Simulation summary

compound & space group & functional & result \\
\hline
tetragonal Cu2Pt9Mo & P4/mmm, tetragonal & r2SCAN meta-GGA & number of electrons in occupied 4d states per Mo atom 5.1; barycentre of the filled part of the Mo 4d band referenced to the Fermi energy -3.55 eV; number of electrons in occupied 5d states per Pt atom 8.9; barycentre of the filled part of the Pt 5d band referenced to the Fermi energy -3.63 eV; number of electrons in occupied 3d states per Cu atom 9.7; barycentre of the filled part of the Cu 3d band referenced to the Fermi energy -2.13 eV \\
orthorhombic Ga5Ir2La & Immm, orthorhombic & r2SCAN meta-GGA & number of electrons in occupied 4s states per Ga atom 1.1; barycentre of the filled part of the Ga 4s band referenced to the Fermi energy -6.83 eV; number of electrons in occupied 4p states per Ga atom 2.0; barycentre of the filled part of the Ga 4p band referenced to the Fermi energy -3.78 eV \\
tetragonal Sn4PdSc & I4/mcm, tetragonal & r2SCAN meta-GGA & number of electrons in occupied 5p states per Sn atom 2.6; barycentre of the filled part of the Sn 5p band referenced to the Fermi energy -3.00 eV \\
hexagonal FeTi6S2 & P-62m, hexagonal & r2SCAN meta-GGA & number of electrons in occupied 3d states per Ti atom 3.0; barycentre of the filled part of the Ti 3d band referenced to the Fermi energy -1.64 eV; number of electrons in occupied 3d states per Fe atom 6.9; barycentre of the filled part of the Fe 3d band referenced to the Fermi energy -2.12 eV; number of electrons in occupied 3p states per S atom 4.6; barycentre of the filled part of the S 3p band referenced to the Fermi energy -6.11 eV \\
Ag3PS4 & Pmn21 & r2SCAN meta-GGA & number of electrons in occupied 4d states per Ag atom 9.8; mean energy of the filled silver 4d states measured from the valence band edge -3.33 eV; number of electrons in occupied 3p states per P atom 2.8; number of electrons in occupied 3p states per S atom 4.7; mean energy of the filled sulfur 3p states measured from the valence band edge -3.43 eV \\
allochalcoselite (PbCu6O8Se2Cl5) & - & r2SCAN+U+rVV10 & number of electrons in occupied 6s states per Pb atom 1.9; mean energy of the filled lead 6s states measured from the valence band edge -6.07 eV; number of electrons in occupied 6p states per Pb atom 0.9; mean energy of the filled lead 6p states measured from the valence band edge -3.43 eV; number of electrons in occupied 3d states per Cu atom 9.3; mean energy of the filled copper 3d states measured from the valence band edge -3.29 eV \\
monoclinic Cu2SrF6 & C2/m, monoclinic & r2SCAN+U & number of electrons in occupied 3d states per Cu atom 9.1; mean energy of the filled copper 3d states measured from the valence band edge -2.75 eV; number of electrons in occupied 2p states per F atom 5.7; mean energy of the filled fluorine 2p states measured from the valence band edge -2.88 eV \\
monoclinic Ga3Cr4Sc2C3 & C2/c, monoclinic & r2SCAN meta-GGA & number of electrons in occupied 4p states per Ga atom 2.4; barycentre of the filled part of the Ga 4p band referenced to the Fermi energy -3.50 eV; number of electrons in occupied 2p states per C atom 3.3; barycentre of the filled part of the C 2p band referenced to the Fermi energy -4.00 eV \\
Mn2Pd4AlSn & R-3m & r2SCAN meta-GGA & number of electrons in occupied 5s states per Sn atom 1.4; barycentre of the filled part of the Sn 5s band referenced to the Fermi energy -8.34 eV; number of electrons in occupied 5p states per Sn atom 3.1; barycentre of the filled part of the Sn 5p band referenced to the Fermi energy -3.77 eV \\
monoclinic C14H8Mn2N2O10 & P21/c, monoclinic & r2SCAN+rVV10 & number of electrons in occupied 2p states per C atom 2.2; mean energy of the filled carbon 2p states measured from the valence band edge -6.27 eV; number of electrons in occupied 2p states per O atom 4.8; mean energy of the filled oxygen 2p states measured from the valence band edge -4.77 eV \\
tetragonal CuIr3La2As4 & P-4m2, tetragonal & r2SCAN meta-GGA & number of electrons in occupied 5d states per La atom 2.2; barycentre of the filled part of the La 5d band referenced to the Fermi energy -2.90 eV; number of electrons in occupied 4f states per La atom 0.2; barycentre of the filled part of the La 4f band referenced to the Fermi energy -1.85 eV; number of electrons in occupied 5d states per Ir atom 8.0; barycentre of the filled part of the Ir 5d band referenced to the Fermi energy -3.05 eV \\
tetragonal PdRhNi2 & I4/mmm, tetragonal & r2SCAN meta-GGA & number of electrons in occupied 3d states per Ni atom 8.7; barycentre of the filled part of the Ni 3d band referenced to the Fermi energy -2.12 eV; number of electrons in occupied 4d states per Rh atom 8.3; barycentre of the filled part of the Rh 4d band referenced to the Fermi energy -2.74 eV; number of electrons in occupied 4d states per Pd atom 9.3; barycentre of the filled part of the Pd 4d band referenced to the Fermi energy -3.47 eV \\
tetragonal Ni7GeP2 & I4/mmm, tetragonal & r2SCAN meta-GGA & number of electrons in occupied 3p states per P atom 3.9; barycentre of the filled part of the P 3p band referenced to the Fermi energy -5.91 eV \\
tetragonal PdIrLa2C & P4/mmm, tetragonal & r2SCAN meta-GGA & number of electrons in occupied 4d states per Pd atom 9.4; barycentre of the filled part of the Pd 4d band referenced to the Fermi energy -2.68 eV; number of electrons in occupied 2p states per C atom 3.2; barycentre of the filled part of the C 2p band referenced to the Fermi energy -3.62 eV \\
Li3Cu4NiO8 & C2/m & r2SCAN+U & number of electrons in occupied 3d states per Cu atom 9.1; barycentre of the filled part of the Cu 3d band referenced to the Fermi energy -3.18 eV; number of electrons in occupied 3d states per Ni atom 8.1; barycentre of the filled part of the Ni 3d band referenced to the Fermi energy -4.08 eV; number of electrons in occupied 2p states per O atom 5.1; barycentre of the filled part of the O 2p band referenced to the Fermi energy -3.90 eV \\
triclinic C32H34 & P-1, triclinic & r2SCAN+rVV10 & number of electrons in occupied 2p states per C atom 3.1; mean energy of the filled carbon 2p states measured from the valence band edge -4.56 eV; number of electrons in occupied 1s states per H atom 0.7; mean energy of the filled hydrogen 1s states measured from the valence band edge -5.02 eV \\
tetragonal AlGa3Ni4Y2 & P-4m2, tetragonal & r2SCAN meta-GGA & number of electrons in occupied 4d states per Y atom 2.0; barycentre of the filled part of the Y 4d band referenced to the Fermi energy -2.53 eV; number of electrons in occupied 3d states per Ni atom 8.9; barycentre of the filled part of the Ni 3d band referenced to the Fermi energy -2.00 eV; number of electrons in occupied 4s states per Ga atom 1.2; barycentre of the filled part of the Ga 4s band referenced to the Fermi energy -6.92 eV \\
triclinic NbTiSbO6 & P-1, triclinic & r2SCAN meta-GGA & number of electrons in occupied 3d states per Ti atom 1.9; mean energy of the filled titanium 3d states measured from the valence band edge -3.59 eV; number of electrons in occupied 4d states per Nb atom 2.5; mean energy of the filled niobium 4d states measured from the valence band edge -4.22 eV; number of electrons in occupied 5s states per Sb atom 1.6; mean energy of the filled antimony 5s states measured from the valence band edge -5.84 eV \\
monoclinic PuPa2Ce3N6 & C2/m, monoclinic & r2SCAN meta-GGA & number of electrons in occupied 5f states per Pa atom 1.5; barycentre of the filled part of the Pa 5f band referenced to the Fermi energy -2.23 eV; number of electrons in occupied 6d states per Pu atom 1.6; barycentre of the filled part of the Pu 6d band referenced to the Fermi energy -2.99 eV; number of electrons in occupied 5f states per Pu atom 5.1; barycentre of the filled part of the Pu 5f band referenced to the Fermi energy -1.22 eV \\
orthorhombic Al3Ni3YGd2 & Amm2, orthorhombic & r2SCAN meta-GGA & number of electrons in occupied 5d states per Gd atom 2.3; barycentre of the filled part of the Gd 5d band referenced to the Fermi energy -2.23 eV; number of electrons in occupied 4f states per Gd atom 7.1; barycentre of the filled part of the Gd 4f band referenced to the Fermi energy -4.82 eV; number of electrons in occupied 4d states per Y atom 2.2; barycentre of the filled part of the Y 4d band referenced to the Fermi energy -2.20 eV \\
monoclinic C3H8NaO6P & P21/c, monoclinic & r2SCAN+rVV10 & number of electrons in occupied 1s states per H atom 0.6; mean energy of the filled hydrogen 1s states measured from the valence band edge -5.65 eV; number of electrons in occupied 2p states per C atom 2.6; mean energy of the filled carbon 2p states measured from the valence band edge -5.18 eV; number of electrons in occupied 3p states per P atom 1.7; mean energy of the filled phosphorus 3p states measured from the valence band edge -5.22 eV \\
tetragonal GaRh2B2 & I4/mmm, tetragonal & r2SCAN meta-GGA & number of electrons in occupied 4d states per Rh atom 8.2; barycentre of the filled part of the Rh 4d band referenced to the Fermi energy -3.90 eV; number of electrons in occupied 4s states per Ga atom 1.1; barycentre of the filled part of the Ga 4s band referenced to the Fermi energy -7.91 eV; number of electrons in occupied 4p states per Ga atom 2.1; barycentre of the filled part of the Ga 4p band referenced to the Fermi energy -4.50 eV \\
tetragonal CuAg2TeS4 & I-4, tetragonal & r2SCAN meta-GGA & number of electrons in occupied 4d states per Ag atom 9.8; barycentre of the filled part of the Ag 4d band referenced to the Fermi energy -3.70 eV; number of electrons in occupied 3d states per Cu atom 9.6; barycentre of the filled part of the Cu 3d band referenced to the Fermi energy -2.38 eV; number of electrons in occupied 5s states per Te atom 1.9; barycentre of the filled part of the Te 5s band referenced to the Fermi energy -12.43 eV \\
tetragonal Al2Ni5Ge & I4/mmm, tetragonal & r2SCAN meta-GGA & number of electrons in occupied 3d states per Ni atom 8.9; barycentre of the filled part of the Ni 3d band referenced to the Fermi energy -2.17 eV; number of electrons in occupied 3p states per Al atom 2.5; barycentre of the filled part of the Al 3p band referenced to the Fermi energy -4.70 eV; number of electrons in occupied 4s states per Ge atom 1.5; barycentre of the filled part of the Ge 4s band referenced to the Fermi energy -9.81 eV \\
cubic CoRb2F6 & Fm-3m, cubic & r2SCAN+U & number of electrons in occupied 4p states per Rb atom 6.0; mean energy of the filled rubidium 4p states measured from the valence band edge -6.76 eV; number of electrons in occupied 3d states per Co atom 6.7; mean energy of the filled cobalt 3d states measured from the valence band edge -3.26 eV; number of electrons in occupied 2p states per F atom 5.6; mean energy of the filled fluorine 2p states measured from the valence band edge -1.83 eV \\
triclinic C24H34N4NiS4 & P-1, triclinic & r2SCAN+rVV10 & number of electrons in occupied 2p states per C atom 2.8; mean energy of the filled carbon 2p states measured from the valence band edge -5.81 eV; number of electrons in occupied 3p states per S atom 4.3; mean energy of the filled sulfur 3p states measured from the valence band edge -3.29 eV \\
monoclinic NpCa2Tl3Se6 & C2/m, monoclinic & r2SCAN+rVV10 & number of electrons in occupied 6s states per Tl atom 1.9; mean energy of the filled thallium 6s states measured from the valence band edge -4.48 eV; number of electrons in occupied 6p states per Tl atom 1.0; number of electrons in occupied 6d states per Np atom 2.6; number of electrons in occupied 5f states per Np atom 3.9; mean energy of the filled neptunium 5f states measured from the valence band edge -1.30 eV \\
tetragonal Al2Ir2Fe2ZrHf & P-4m2, tetragonal & r2SCAN meta-GGA & number of electrons in occupied 5d states per Hf atom 3.1; mean energy of the filled hafnium 5d states measured from the valence band edge -3.14 eV; number of electrons in occupied 4d states per Zr atom 3.1; mean energy of the filled zirconium 4d states measured from the valence band edge -3.06 eV; number of electrons in occupied 3d states per Fe atom 7.0; mean energy of the filled iron 3d states measured from the valence band edge -1.32 eV \\
Ni11In5 & P2/m & r2SCAN meta-GGA & number of electrons in occupied 3d states per Ni atom 8.9; barycentre of the filled part of the Ni 3d band referenced to the Fermi energy -1.64 eV; number of electrons in occupied 5s states per In atom 1.2; barycentre of the filled part of the In 5s band referenced to the Fermi energy -6.59 eV; number of electrons in occupied 5p states per In atom 2.4; barycentre of the filled part of the In 5p band referenced to the Fermi energy -4.04 eV \\
tetragonal Rh4HfLa2As3 & P-4m2, tetragonal & r2SCAN meta-GGA & number of electrons in occupied 5d states per La atom 2.2; barycentre of the filled part of the La 5d band referenced to the Fermi energy -2.72 eV; number of electrons in occupied 4f states per La atom 0.2; barycentre of the filled part of the La 4f band referenced to the Fermi energy -2.02 eV; number of electrons in occupied 5d states per Hf atom 2.9; barycentre of the filled part of the Hf 5d band referenced to the Fermi energy -2.95 eV \\
orthorhombic Ga2Au9La3 & Immm, orthorhombic & r2SCAN meta-GGA & number of electrons in occupied 4s states per Ga atom 1.4; barycentre of the filled part of the Ga 4s band referenced to the Fermi energy -6.35 eV; number of electrons in occupied 4p states per Ga atom 2.4; barycentre of the filled part of the Ga 4p band referenced to the Fermi energy -3.45 eV \\
Mg2IrGa6 & P-3m1 & r2SCAN meta-GGA & number of electrons in occupied 5d states per Ir atom 8.2; barycentre of the filled part of the Ir 5d band referenced to the Fermi energy -3.15 eV; number of electrons in occupied 4s states per Ga atom 1.1; barycentre of the filled part of the Ga 4s band referenced to the Fermi energy -6.82 eV; number of electrons in occupied 4p states per Ga atom 2.3; barycentre of the filled part of the Ga 4p band referenced to the Fermi energy -4.23 eV \\